Crystal  System  Functional  Remark  Result
a-InGaZnO4  Zn atom (neighbours O at 1.91, 1.99, 2.04 and 2.13 Å; nearest metal Ga at 2.91 Å; 2.12 Å from the defect) at an O vacancy (charge +2; the missing O was bonded to 2 In and 2 Zn; nearest metals Zn at 2.1 Å, In at 2.3 Å, In at 2.4 Å, Zn at 2.6 Å and Ga at 3.2 Å)  LAK on r2SCAN geometries  such values missed their lab check; a learned potential made the glass; the sign means little, as η is near 1  ⁶⁷Zn C_Q 25.3 MHz; quadrupolar asymmetry parameter ηQ 0.91
CH2C(CH)O adsorbed on the Ru (10-15) facet  -  RPBE//rev-vdW-DF2  the same calculation in rev-vdW-DF2 missed its lab check  E_f [CH4(g)/H2O(g)/H2(g) reference] 3.59 eV
dissociation step SiCl2SiCl3(a) → SiCl3(a) + SiCl2(a) on the Si-terminated (10-11) slab of hexagonal MoSi2  -  rev-vdW-DF2  -  dTS(Si–Si) of the breaking bond 2.80 Å; ν‡ (magnitude of the imaginary frequency, fixed slab) 93 1/cm; net QTAIM charge on the adsorbate in the transition state -0.44 e; zero-point vibrational energy correction to the forward reaction barrier -0.02 eV
sapphire (aluminium oxide)  Ce replacing Al  r2SCAN with HSE06 band edges  not checked against measurements  most positive thermodynamically stable charge state 1 e; lower end of the stable charge-state range 0.00 e
gaseous Si(GeH3)(OMe)3  name: (germyl)trimethoxysilane  PBE0-D3(BJ)//ωB97X-D3(BJ)  not checked against measurements  IP_vert 9.37 eV; adiabatic ionization energy (AIE) 8.37 eV
Mo(C6H6)(CO)3 adsorbed on the Mo (110) facet  -  rev-vdW-DF2  this method missed its lab check on binding energies  adsorption free energy in the harmonic approximation at 200 °C and 10 Pa -3.78 eV; adsorption free energy in the harmonic approximation at 300 °C and 10 Pa -3.44 eV; adsorption free energy in the harmonic approximation at 400 °C and 10 Pa -3.11 eV
α-cristobalite SiO2(101) with 4.9 single silanols per nm²  N atom (in CH4Cl2HfN; bonded to H, C and Hf; accepting an H bond from O) of the adsorbed product of the step O-HfCl3* + MeNH2 → O-HfCl2(NHMe)* + HCl (earlier: HfCl4 binds at O-H and loses Cl as HCl), coverage 0.61 per nm²  r2SCAN ΔSCF on r2SCAN+rVV10 geometries  not checked against measurements; the product may have lower forms  core-level N 1s binding-energy shift (relative to N bonded to 2 H and C in gaseous MeNH2) -1.32 eV; initial-state part of the N 1s shift (relative to N bonded to 2 H and C in gaseous MeNH2) 0.75 eV; final-state (screening) part of the N 1s shift (relative to N bonded to 2 H and C in gaseous MeNH2) -2.07 eV
gas-phase dissociative electron attachment e⁻ + AlMe2(iPr) → AlMe2 + iPr⁻  -  CCSD(T)//ωB97X-D3(BJ)  not checked against measurements  thermochemical threshold at 0 K 3.33 eV
F_i defect in amorphous In-Ga-Zn oxide, cation ratio In:Ga:Zn = 1:3:6  q = -1, Ga–F–Zn bridging fluoride, 1.95 Å to Ga and 2.02 Å to Zn  r2SCAN  a learned potential made the glass  highest harmonic wavenumber of the defect with the host atoms frozen 368 1/cm; Bader effective charge of that F -0.79 e
BN on the mixed nickel/silicon-terminated NiSi (111) surface  -  rev-vdW-DF2  -  net Bader charge of the adsorbate -1.82 e; adsorption-induced work function shift Δφ for a surface area of 1.16 nm² per adsorbate 0.04 eV; maximum harmonic vibrational wavenumber of the adsorbate 1192 1/cm
amorphous oxide of In and Ga in the atomic ratio 1:1  O atom (bonded to 3 In at 2.10 to 2.18 Å), no defects, quench #4  LAK on r2SCAN geometries  such values missed their lab check; a learned potential made the glass  nuclear quadrupole coupling constant C_Q of ¹⁷O 5.09 MHz
binding of NCS⁻ to [Cu(H2O)4]⁺ in water to form [Cu(NCS)(H2O)3] and H2O  ligand, in any protonation state: thiocyanate  PBE0-D3(BJ)/SMD//B3LYP-D4 with 12 explicit outer waters  the same calculation in ωB97M-V/SMD missed its lab check; the method's mean absolute error on like measurements is 2.2 log units  log10 of the complex formation constant at 25 °C 6.4
the gas-phase reaction Rh(EtCp)(chd) + NH3 → Rh(NH2)(chd) + EtCpH  chd: 1,3-cyclohexadiene  transition-state theory on ωB97M(2)//PBE0-D3(BJ)  not checked against measurements; the saddle lies below the separated products; the barrier from the reactants' complex may be much higher  base-10 logarithm of the per-molecule reaction rate in s⁻¹ at 200 °C and p(co-reactant) = 100 Pa -17.6; base-10 logarithm of the per-molecule reaction rate in s⁻¹ at 300 °C and p(co-reactant) = 100 Pa -14.2; base-10 logarithm of the per-molecule reaction rate in s⁻¹ at 400 °C and p(co-reactant) = 100 Pa -11.7
(2×1) Si(001) at zero adsorbate coverage  reaction SbH3(g) → SbH2* + H* (dissociative adsorption) at facing atoms of two dimer rows (bare Si and bare Si), simulation box cross-sectional area: 2.36 nm2  r2SCAN+rVV10  a state with two lone dangling bonds may have a lower, spin-polarized form; its k-points omit Γ, so the gap may be too wide  calculated E_LUMO − E_HOMO of the thin slab with the products on the surface (surface states counted) 0.59 eV
gaseous BCl(NSi2H6)  name: chloro(disilylamido)boron  ωB97M-V//ωB97X-D3(BJ)  not checked against measurements  adiabatic electron affinity including structural rearrangement of the anion 2.69 eV
the gas-phase reaction TaCl4(OCH2CF3) → TaCl4 + OCH2CF3  -  CCSD(T)//PBE0-D3(BJ)  not checked against measurements  bond dissociation enthalpy, ΔH_298 398.1 kJ mol⁻¹